Computed values

Task: estimate the DFT-HSE06 result for a zirconium–phosphorus defect pair (ZrSi–PSi) in low quartz (SiO2) (charge-state-specific ground-state geometry) (remark: not checked against measurements).
Answer: minimum eigenvalue of the elastic dipole tensor P(q = +1), electron chemical potential at the VBM (positive for a defect that expands the host) -4.1 eV, second-largest principal value of the elastic dipole tensor Pij at q = +1 with the Fermi level at the valence band edge (positive sign for expansion) 2.9 eV and largest principal elastic dipole component, q = +1, Fermi level referenced to and set at the VBM (positive sign for lattice dilation) 9.1 eV

Task: estimate the RPBE//rev-vdW-DF2 result for Co(CH2CHCH2)(CO)3* → Co(CH2CHCH)(CO)3* + H* on I-precovered, Si-terminated CoSi2(111) (6.1 I/nm²) (1.49 nm² surface supercell) (remark: the barrier may be far too high, as the path may not begin at the reactant's lowest pose; the layer rearranges into a higher form than its reference, and a lower one may exist; the search may have missed a lower arrangement of the layer; the reactant is unbound in this method, so this means little).
Answer: ETS − EIS, with the adsorbed reactant as initial state 2.83 eV

Task: estimate the DFT-r2SCAN result for Ti transport along the coincidence interface of Mo(110) with β-Si3N4(0001) (15:2 coincidence cell, rotation angle 19.5°, Si3N4 strained by 3.6% and 1.5%) (remark: this method missed its lab check; an idealized interface).
Answer: relative energy of substitutional Ti, referenced to the most stable Ti state there 0.00 eV, E(Ti_Mo + V_Mo pair) − E(most stable Ti state there) 0.73 eV and excess energy of interstitial or interstitialcy Ti over the most favorable Ti state there 0.48 eV

Task: estimate the HSE06 ΔSCF on r2SCAN geometries result for an O atom (neighbours Zn at 2.01 Å (which has 4 O), In at 2.11 Å (5 O), In at 2.11 Å (6 O); 2.48 Å from the defect) at an O vacancy with one H 3.8 Å away (charge -1; as H on metal; the missing O was bonded to 3 In and 1 Zn; the metals nearest to the vacant site are Zn at 1.8 Å, In at 1.8 Å, In at 2.2 Å, Zn at 2.9 Å and In at 3.2 Å) in a-In-Zn-O (cation ratio In:Zn = 2:1) (remark: not checked against measurements; a learned potential made the glass; it may ionize in a larger cell; metals trap two of the electrons, and in HSE06 such forms are almost never as stable as charge +1; without the cell's charged background, about 0.2 eV higher per unit of positive charge).
Answer: EB(O 1s) − ⟨EB(O 1s, defect-free film)⟩ -0.87 eV

Q: What does HSE06 on r2SCAN+rVV10 geometries give for the tetragonal P42/nmc phase of ZrO2 with Y (3.12% of cation sites) and Gd (3.12% of cation sites), charge-balanced by vacancies on 1.56% of the O sublattice (cell and ions relaxed to zero stress, single Zr30YGdO63 SQS cell) (remark: not checked against measurements; 4f levels left out)?
A: The theoretical energy band gap (counting any defect levels) is 5.65 eV.

Task: estimate the r2SCAN + harmonic transition-state theory result for S_{i} migration in cubic W in No. 223 (at 1 bar S2, assuming a dilute solution and no compound formation) (remark: not checked against measurements).
Answer: log10 permeability in atoms/(m·s) at 100 °C -40.8, log10 permeability in atoms/(m·s) at 400 °C -14.9 and log10 permeability in atoms/(m·s) at 800 °C -2.8

Task: estimate the optB88-vdW//rev-vdW-DF2 result for the reaction Al(CH3CH(CH2)CH3)2(acac)* → Al(CH3CH(CH2)CH3)2* + acac* on Al-terminated NiAl(100) (acac: acetylacetonate) (remark: the same calculation in rev-vdW-DF2 missed its lab check; only an estimate, as no saddle converged).
Answer: ETS − EIS, with the adsorbed reactant as initial state 1.05 eV and TS energy vs. gas-phase reactant -2.57 eV

Task: estimate the B3LYP-D4/C-PCM result for the second transition state in the aqueous cleavage of the B-N bond of B(NH2)(OH)-NHB(NH2)2 (a cluster model of boron nitride) by HF (3 further explicit waters, etchant at 1 mol/L, associative path; at this point: H transfer).
Answer: B–N_LG distance (LG: leaving group) 1.555 Å and absolute value of the imaginary frequency 904 cm^-1

Q: What does DFT-r2SCAN give for V_O defect in amorphous In-Ga-Zn oxide, In/Ga/Zn = 1/2/1 (average over sites) (remark: a learned potential made the glass; not checked against measurements; the RPA puts such levels lower in energy)?
A: The (+2/0) transition level below the conduction band is -0.09 eV and the +2/0 defect level depth below the conduction band edge (positive = below EC), after any hop to a lower-energy site in each charge state is -0.38 eV.

Q: What does LAK on r2SCAN geometries give for an O atom (bonded to 1 In and 3 Zn; 3.43 Å from the defect) at interstitial H (charge -1; as a hydroxyl; nearest metals In at 2.4 Å, In at 2.5 Å, Zn at 2.6 Å, Zn at 2.8 Å and In at 3.0 Å) in a-In-Zn-O (cation ratio In:Zn = 1:3) (remark: such values missed their lab check; a learned potential made the glass; it may ionize in a larger cell; metals trap two of the electrons, and in HSE06 such forms are almost never as stable as charge +1)?
A: The oxygen-17 quadrupolar coupling C_Q is 1.22 MHz.

Q: What does r2SCAN on HSE06 geometries give for a vacancy–sulfur defect pair (VN–SN) in zinc-blende BN (charge +1, spin 1/2, about Cs symmetry, nucleus: B with 2 N at 1.55 Å, 1 S at 1.87 Å and 1 B at 2.00 Å, 2.66 Å from the atom with the most spin) (remark: a lower, rearranged state exists; in a test radical the isotropic part was over 25% off the all-electron value)?
A: The a_iso(¹¹B) is 139 MHz and the dipolar hyperfine coupling T of ¹¹B (A∥ = a_iso + 2T) is 12.1 MHz.

Task: estimate the DFT-r2SCAN result for an oxygen–tellurium defect pair (O_{i}–Te_{Si}) in Si (total spin moment of 1 μB in the +1 charge state and 0 μB in the 0 charge state) (remark: depends on the cell's size).
Answer: mass-weighted lattice relaxation ΔQ between the +1 and 0 charge states 0.42 amu^½ Å and maximum atomic displacement between charge states +1 and 0 0.04 Å

Task: estimate the ωB97M-V/SMD//B3LYP-D4 result for the 1st intermediate of Ge-O cleavage by aq. HF2⁻ (GeH(SiH3)2-OH, cluster model for SiGe) (3 further explicit waters, etchant at 1 mol/L, associative path; at this point: adduct).
Answer: WBI of the Ge–O bond to the leaving group 0.52, q_IAO(central Ge) 0.49 e, intrinsic atomic orbital (IAO) charge of the departing oxygen -0.82 e and Wiberg index of the Ge–F bond just formed 0.19

Q: What does DD-PBE0 on HSE06 geometries give for Ta on Al's site in alpha-Al2O3 in R-3c (charge 0, spin 1, about C3 symmetry, nucleus: Al with 6 O at 1.84 to 1.98 Å, 3.57 Å from the atom with the most spin, mean of 3 alike) (remark: the sign means little, as η is near 1)?
A: The quadrupole coupling constant CQ(²⁷Al) is 2.41 MHz.

Task: estimate the DFT-HSE06 result for a zirconium–silicon defect pair (ZrLa–SiLa) in hexagonal La2O3 (charge +1, spin 1/2, about Cs symmetry, nucleus: Si with 4 O at 1.64 to 1.70 Å, 1 Zr at 3.09 Å and 2 La at 3.23 Å, part of the defect, 3.09 Å from the atom with the most spin) (remark: this charge is never the stable one; the isotropic part lacks core polarization).
Answer: isotropic hyperfine constant a(²⁹Si) -39.3 MHz and A_dip(²⁹Si) (A∥ = A_iso + 2A_dip) -0.43 MHz

Task: estimate the HSE06 on r2SCAN geometries result for an In atom (bonded to 4 O; to 5 O without the defect; 2.57 Å from the defect) at an O vacancy holding two H (charge +2; as one H on metal and a hydroxyl; the missing O was bonded to 4 In; nearest metals In at 2.1 Å, In at 2.2 Å, In at 2.5 Å, In at 2.6 Å and Ga at 3.6 Å) in a-In-Ga-O (cation ratio In:Ga = 2:1) (remark: such values missed their lab check, which had only other elements; a learned potential made the glass; the sign means little, as η is near 1).
Answer: ¹¹⁵In quadrupolar coupling constant C_Q -282 MHz